Simulation summary

1. BeO in P6$_3$mc, cleavage along the (10$\bar{1}$0) plane, wurtzite phase, interplanar distance 1.56 Å at the cut, each surface terminated by Be and O: HSE06 on r²SCAN geometries (remark: not checked against measurements) relaxed W$_{sep}$ (1×1 cell, total for the two surfaces) 2.64 J m-2
2. TiO2 in P42/mnm, cleavage on the (101) plane, rutile-type structure, cut between atomic planes 0.97 Å apart, with O outermost on both sides: HSE06 on r²SCAN geometries (remark: not checked against measurements; may depend on the slab's thickness) relaxed W$_{sep}$ (1×1 cell, total for the two surfaces) 2.28 J m-2